Simulation summary

With r²SCAN+rVV10, we obtain for the reaction Si-O + H2 → Si-H + H-O of one molecule with one Si-O bond in ZrSiO4 with an amorphous structure (product, representative 1.65 Å bond, attacked Si with 4 O neighbours, leaving O with 1 Si + 2 Zr neighbours at 98° and 139° to the bond) (remark: a learned potential made the glass; the attacked bond doesn't fully break) a distance from the attacked Si to the leaving O of 1.99 Å, a distance from the attacked Si to the molecule's attacking H of 1.53 Å, a distance from the molecule's attacking H to the transferred H of 1.94 Å and a distance from the leaving O to the transferred H of 0.99 Å.
Calculations on the reaction Si-O + H2 → Si-H + H-O of one molecule with one Si-O bond in Zn2SiO4 with an amorphous structure (one 1.6 Å bond selected for a low-lying TS, attacked Si [4 O], leaving O [1 Si, 1 Zn], angle 109° to the bond, product) with r²SCAN+rVV10 (remark: a learned potential made the glass; other bonds change too; reducing the cations instead may be far more favourable) yield a distance from the attacked Si to the leaving O of 2.72 Å, a distance from the attacked Si to the molecule's attacking H of 1.49 Å, a distance from the molecule's attacking H to the transferred H of 2.19 Å and a distance from the leaving O to the transferred H of 0.99 Å.
With r²SCAN+rVV10, we obtain for the reaction Si-OH + HBr → Si-Br + H2O of one molecule with one Si-OH bond in SiO2 glass with six Si atoms per OH group (represented by Si36O75H6) (at one 1.61 Å bond picked as typical, with the attacked Si bonded to 4 O, and the leaving O to 1 H and 1 Si at an angle of 120° to the bond, at the transition state) (remark: the glass is a bond-switching model; leaves out any barrier to the bond's final parting) a distance from the attacked Si to the leaving O of 1.72 Å, a distance from the attacked Si to the molecule's Br of 3.00 Å, a distance from the molecule's Br to the transferred H of 1.84 Å and a distance from the leaving O to the transferred H of 1.10 Å.
With r²SCAN+rVV10, we obtain for the reaction Si-O + H2S → Si-SH + H-O of one molecule with one Si-O bond in carbon-bridged OSG (SiCOH) with bridging CH2:O = 1:3 (model Si32C16O48H32) (TS structure, for one Si–O bond (1.64 Å, Si–O–Si angle 135°) chosen for a low-lying TS, with 3 O and 1 C around the attacked Si and 2 Si around the leaving O) (remark: the glass is a bond-switching model) a distance from the attacked Si to the leaving O of 1.97 Å, a distance from the attacked Si to the molecule's S of 2.46 Å, a distance from the molecule's S to the transferred H of 2.00 Å and a distance from the leaving O to the transferred H of 1.01 Å.
With r²SCAN+rVV10, we obtain for the reaction Si-O + H2S → Si-SH + H-O of one molecule with one Si-O bond in methyl-terminated OSG (SiCOH) with Me/Si ≈ 0.33 (Si30C10O55H30 cell) (single typical site, bond length 1.62 Å, target Si coordination: 4 O, leaving O coordination: 2 Si, bond angle at O: 137°, molecule alongside but not yet reacted) (remark: the glass is a bond-switching model) a distance from the attacked Si to the leaving O of 1.62 Å, a distance from the attacked Si to the molecule's S of 3.69 Å, a distance from the molecule's S to the transferred H of 1.34 Å and a distance from the leaving O to the transferred H of 2.53 Å.
With r²SCAN+rVV10, we obtain for the reaction Si-O + NH3 → Si-NH2 + H-O of one molecule with one Si-O bond in CaMgSi2O6 with an amorphous structure (product state for one 1.7 Å Si–O bond chosen for a low-energy transition state, attacked Si bonded to 5 O, leaving O bonded to 2 Si with a bond angle of 126°) (remark: a learned potential made the glass; other bonds change too) a distance from the attacked Si to the leaving O of 2.95 Å, a distance from the attacked Si to the molecule's N of 1.80 Å, a distance from the molecule's N to the transferred H of 2.91 Å and a distance from the leaving O to the transferred H of 0.98 Å.
Calculations on the reaction Si-O + H2 → Si-H + H-O of one molecule with one Si-O bond in MgSiO3 with an amorphous structure (product, representative 1.73 Å bond, attacked Si with 4 O neighbours, leaving O with 2 Si + 1 Mg neighbours at 94° and 158° to the bond) with r²SCAN+rVV10 (remark: a learned potential made the glass; other bonds change too) yield a distance from the attacked Si to the leaving O of 3.68 Å, a distance from the attacked Si to the molecule's attacking H of 1.51 Å, a distance from the molecule's attacking H to the transferred H of 3.39 Å and a distance from the leaving O to the transferred H of 0.99 Å.
Calculations on the reaction Si-O + HCl → Si-Cl + H-O of one molecule with one Si-O bond in borophosphosilicate glass with three B and two P to 14 Si (modelled as Si28B6P4O75) (at one 1.6 Å bond picked as typical, with the attacked Si bonded to 4 O, and the leaving O to 2 Si at an angle of 138° to the bond, with the molecule beside it, before it reacts) with r²SCAN+rVV10 (remark: the glass is a bond-switching model) yield a distance from the attacked Si to the leaving O of 1.60 Å, a distance from the attacked Si to the molecule's Cl of 4.68 Å, a distance from the molecule's Cl to the transferred H of 1.30 Å and a distance from the leaving O to the transferred H of 4.62 Å.